According to HSE06 ΔSCF on r2SCAN+rVV10 geometries, a surface Hf atom (bonded to 6 O, and to O of the adsorbate; 1.1 Å below the adsorbate-free surface's top heavy atom) beside intact adsorbed H2O2 on HfO2(001) (monoclinic, hydroxylated, bridging OH at 7.6 nm⁻²) (adsorbed at an areal density of 0.95/nm²) (remark: its lab check passed, but had no case like this; its calibration, in a metal, may not carry over; less sure for a transition metal in a compound) has a Hf 4f7/2 binding energy (referenced to the vacuum level of the adsorbate-free surface, calibrated to one measured line) of 21.40 eV.